DFT results

formula & symmetry & theory & remark & result & lab value \\
\hline
Cu3O2(PO4) & Cmc21 & DFT (r2SCAN) & - & calculated direct band gap deformation potential ∂E$_{g}$,dir/∂ln V 0.41 eV; logarithmic volume derivative of the magnetic moment -0.15; modulus of hydrostatic compression 45.1 GPa & - \\
As$_{2}$Se$_{3}$ & #12 & r2SCAN+rVV10 & - & calculated direct band gap deformation potential ∂E$_{g}$,dir/∂ln V 0.36 eV; modulus of hydrostatic compression 24.0 GPa & As2Se3 (amorphous): bulk modulus 14.37 GPa (298 K, adiabatic) \\
C12H28N6NiO6 & P-1 & r2SCAN+rVV10 & - & calculated direct band gap deformation potential ∂E$_{g}$,dir/∂ln V 1.92 eV; modulus of hydrostatic compression 16.5 GPa & - \\
Ba$_{2}$CrPaS$_{6}$ & #14 & DFT (r2SCAN) & - & calculated direct band gap deformation potential ∂E$_{g}$,dir/∂ln V -3.40 eV; logarithmic volume derivative of the magnetic moment 0.36; modulus of hydrostatic compression 71.8 GPa & - \\
Sr$_{3}$MoN$_{4}$ & #15 & DFT (r2SCAN) & - & calculated direct band gap deformation potential ∂E$_{g}$,dir/∂ln V -1.42 eV; modulus of hydrostatic compression 73.9 GPa & - \\
6H-Ru$_{2}$NdBa$_{3}$O$_{9}$ & - & DFT (r2SCAN) & 4f levels left out; 4f moments left out & calculated direct band gap deformation potential ∂E$_{g}$,dir/∂ln V 2.50 eV; logarithmic volume derivative of the magnetic moment 0.15; modulus of hydrostatic compression 123 GPa & - \\
KBi2CuS4 & Cmc21 & DFT (r2SCAN) & - & calculated direct band gap deformation potential ∂E$_{g}$,dir/∂ln V 0.54 eV; modulus of hydrostatic compression 27.8 GPa & - \\
WMo$_{2}$S$_{6}$ & #156 & r2SCAN+rVV10 & - & calculated direct band gap deformation potential ∂E$_{g}$,dir/∂ln V -1.24 eV; modulus of hydrostatic compression 36.1 GPa & - \\
BaZn$_{2}$Hf$_{2}$O$_{7}$ & #139 & DFT (r2SCAN) & - & calculated direct band gap deformation potential ∂E$_{g}$,dir/∂ln V -9.75 eV; modulus of hydrostatic compression 162 GPa & - \\
Bi$_{6}$MnSe$_{10}$ & #166 & r2SCAN+rVV10 & - & calculated direct band gap deformation potential ∂E$_{g}$,dir/∂ln V 3.85 eV; logarithmic volume derivative of the magnetic moment 0.00; modulus of hydrostatic compression 32.8 GPa & - \\
LiTl$_{2}$ScCl$_{6}$ & #225 & r2SCAN+rVV10 & - & calculated direct band gap deformation potential ∂E$_{g}$,dir/∂ln V -0.36 eV; modulus of hydrostatic compression 32.5 GPa & - \\
Rb$_{2}$AgAsS$_{4}$ & #2 & r2SCAN+rVV10 & - & calculated direct band gap deformation potential ∂E$_{g}$,dir/∂ln V -0.47 eV; modulus of hydrostatic compression 20.4 GPa & - \\
Fe$_{5}$Ti$_{3}$O$_{12}$ & #1 & r2SCAN+U & - & calculated direct band gap deformation potential ∂E$_{g}$,dir/∂ln V 1.40 eV; logarithmic volume derivative of the magnetic moment 0.09; modulus of hydrostatic compression 187 GPa & - \\
C$_{8}$H$_{4}$O$_{8}$Pb$_{2}$ & #2 & r2SCAN+rVV10 & - & calculated direct band gap deformation potential ∂E$_{g}$,dir/∂ln V 1.06 eV; modulus of hydrostatic compression 34.9 GPa & - \\
ordered In$_{0.25}$Al$_{0.75}$Sb & #215 & r2SCAN+rVV10 & - & calculated direct band gap deformation potential ∂E$_{g}$,dir/∂ln V 0.60 eV; modulus of hydrostatic compression 54.4 GPa & - \\
BaGaSbS$_{4}$ & #11 & r2SCAN+rVV10 & - & calculated direct band gap deformation potential ∂E$_{g}$,dir/∂ln V 0.86 eV; modulus of hydrostatic compression 15.4 GPa & - \\
Sr2Al(CO3)F5 & P21/c & DFT (r2SCAN) & - & calculated direct band gap deformation potential ∂E$_{g}$,dir/∂ln V -6.57 eV; modulus of hydrostatic compression 65.0 GPa & - \\
half-Heusler YPdBi & - & DFT (r2SCAN) & - & calculated direct band gap deformation potential ∂E$_{g}$,dir/∂ln V -6.59 eV; modulus of hydrostatic compression 86.3 GPa & - \\
CaAu2S2 & I41/amd & DFT (r2SCAN) & - & calculated direct band gap deformation potential ∂E$_{g}$,dir/∂ln V 4.99 eV; modulus of hydrostatic compression 42.7 GPa & - \\
GdBiO4 & P21/c & DFT (r2SCAN) & - & calculated direct band gap deformation potential ∂E$_{g}$,dir/∂ln V -1.67 eV; logarithmic volume derivative of the magnetic moment 0.02; modulus of hydrostatic compression 125 GPa & - \\
Mg6Sn2Si & Immm & DFT (r2SCAN) & - & calculated direct band gap deformation potential ∂E$_{g}$,dir/∂ln V -0.17 eV; modulus of hydrostatic compression 49.5 GPa & - \\
TlErSe$_{2}$ & #166 & r2SCAN+rVV10 & 4f levels left out & calculated direct band gap deformation potential ∂E$_{g}$,dir/∂ln V 0.55 eV; modulus of hydrostatic compression 47.6 GPa & - \\
Na2La2Ti3O10 & I4/mmm & DFT (r2SCAN) & - & calculated direct band gap deformation potential ∂E$_{g}$,dir/∂ln V 0.52 eV; modulus of hydrostatic compression 133 GPa & - \\
BaMg$_{2}$(BO$_{3}$)$_{2}$ & #2 & DFT (r2SCAN) & - & calculated direct band gap deformation potential ∂E$_{g}$,dir/∂ln V -5.44 eV; modulus of hydrostatic compression 56.9 GPa & - \\